First-principles data

A (110) slab of PbSbO₂I (roughly 11 angstroms thick, using the ordered phase's crystallographic axes, outermost iodine atoms replaced by bromine) was studied in GGA-PBEsol, where its calculated band gap equals 2.38 eV.

Nb₆Mo (C2/m, monoclinic) was studied in DFT-LDA, where its density of states within about 0.2 eV of the Fermi level equals 1.249 states/eV per atom.

The As_Co defect in CoSn₂ (I4/mcm, tetragonal) (1 in every 8 substituted) was studied in DFT-LDA, where its density of states within about 0.4 eV of the Fermi level equals 0.594 states/eV per atom.

Within vdW-DF-C09, the Cd_In defect in MgTiPdIn (P4mm, tetragonal) (1 in every 8 substituted) (remark: doubtful: it includes the strain energy of another functional's geometry) is found to have a substitution energy of 0.08 eV.

Within HSE12, the (112̄0) facet of Rb₃HCl₂ (P3̄m1, trigonal) (slab thickness = 9.0 Å) is found to have a calculated smallest direct gap of 3.859 eV.

Within r2SCAN meta-GGA, the In_Ga defect (3-fold site) in BaMg₂Ga₆ (Immm, orthorhombic) (1 in every 24 substituted) is found to have a substitution energy of 0.48 eV.

Within r2SCAN meta-GGA, the Sb_Se defect (site 2 of 2) in Zn₂SeTe (Pmm2, orthorhombic) (1 in every 6 substituted) (remark: doubtful) is found to have a substitution energy of 2.30 eV.

The (112̄0) facet of WB₂ (R3̄m, rhombohedral) (slab thickness = 7.5 Å) was studied in GGA-PBEsol, where its work function equals 4.98 eV.

Zr10Ga6N (P-31m) was studied in HSE06 hybrid DFT, where its density of states within about 0.4 eV of the Fermi level equals 0.596 states/eV per atom.

Hf₂Zr₃Se₁₀ (C2/m, monoclinic) was studied in r2SCAN+D3(BJ) (remark: doubtful), where its mean electron effective mass equals 0.52 electron masses.

Within rev-vdW-DF2, Ta₄Ga₂N (Pbam, orthorhombic) is found to have a density of states within about 0.4 eV of the Fermi level of 0.394 states/eV per atom.

Within r2SCAN+D3(BJ), VSn₂PtS₈ (Cm, monoclinic) is found to have a density of states within about 0.4 eV of the Fermi level of 0.209 states/eV per atom, a spin polarisation near the Fermi level of 57.80 % and a largest spin moment on one atom of 1.160 μB.

The Vac_W⁰ defect (14-fold site) in Ta₂VW₃ (P4/mmm, tetragonal) (24-atom cell, μi = μi(pure element)) was studied in r2SCAN meta-GGA (remark: doubtful), where its formation energy equals 3.56 eV.

Mg2ZnO3 (C2/c) was studied in MACE-MPA-0 (machine-learned potential), where its volume equals 9.8 Å³ per atom.

The Co_Ni defect (site 1 of 5) in MoMnNi₁₄ (P4/mmm, tetragonal) (1 in every 28 substituted) was studied in MACE-MPA-0 (machine-learned potential), where its substitution energy equals 0.00 eV.

Within r2SCAN+rVV10, the Ge_Ga defect in CrIrGa₂ (Fm3̄m, cubic) (1 in every 16 substituted) (remark: doubtful: it includes the strain energy of another functional's geometry) is found to have a substitution energy of 0.91 eV.

The Ga_Tl⁰ defect (site 1 of 2) in YTl₂GaI₆ (R3, rhombohedral) (supercell size: 30 atoms) was studied in HSE06 hybrid DFT, where its calculated widest gap near the Fermi level equals 3.298 eV and its calculated gap between filled and empty levels equals 3.298 eV.

Within r2SCAN meta-GGA, the B_Sn defect in stannite-type Cu₂ZnSnSe₄ (1 in every 4 substituted) is found to have a lattice constant a of 5.582 Å, a lattice constant c of 11.31 Å, a mean distance from the doped site to its 4 nearest neighbours of 2.131 Å and a change in volume per atom of -4.715 %.

Ta₃Nb₂VAs₃P₃ (C2, monoclinic) was studied in SevenNet-l3i5 (machine-learned potential), where its formation energy equals -0.72 eV per atom.

Within r2SCAN meta-GGA, In₅Se₆ (C2/m, monoclinic) is found to have a lattice constant a of 6.992 Å, a lattice constant b of 12.07 Å and a lattice constant c of 7.130 Å.

Within r2SCAN meta-GGA, the P_O defect (5-fold site) in paraelectric BaAl₂O₄ (1 in every 24 substituted) is found to have a lattice constant a of 5.262 Å, a lattice constant c of 9.184 Å, a mean distance from the doped site to its 2 nearest neighbours of 2.300 Å and a change in volume per atom of 5.586 %.

Within PET-OMAD-S+D3(BJ) (machine-learned potential), the V_N⁰ defect (next to 3 Si and 1 Sn) in SnGe₂Si₃N₈ (R3m, rhombohedral) (28-atom cell, μi = μi(pure element)) is found to have a formation energy of 2.19 eV.

Within r2SCAN+rVV10, the (101̄1) facet of YFe₆Si₆ (P6/mmm, hexagonal) (slab thickness = 11.1 Å) (remark: doubtful: it includes the strain energy of another functional's geometry) is found to have a surface energy of 2.10 J/m².

The Srᵢ⁰ defect in SrCa₂YSe₄ (P2/m, monoclinic) (32-atom cell, μi = μi(pure element)) was studied in rev-vdW-DF2, where its formation energy equals 4.47 eV.